Calculated properties

ordered PtGe<sub>0.5</sub>Si<sub>0.5</sub> in P2<sub>1</sub>, No. 4 by DFT (PBE) => mean first-shell distance at the Pt site 2.889 Å
Pt<sub>5</sub>CoSi<sub>2</sub>Ge in Pm, No. 6 by DFT (PBEsol) => mean first-shell distance at the Pt site 2.763 Å